Computed values

| formula | functional | nearest surface Al distance from adsorbate Ta [angstrom] | shortest bond from adsorbate Ta to surface Ta [angstrom] | nearest surface Al distance from adsorbate C [angstrom] | nearest surface Al distance from adsorbate N [angstrom] | internal Ta-C bond length of the adsorbate [angstrom] | r_max(Ta–N), adsorbate-internal bonds [angstrom] |
|---|---|---|---|---|---|---|---|
| Ta((CH3)3CN)(CH3NCH2)(N(CH3)2)2 adsorbed on Al-terminated Al3Ta(110) | rev-vdW-DF2 | 2.91 | 2.99 | 2.09 | 1.98 | 2.75 | 2.31 |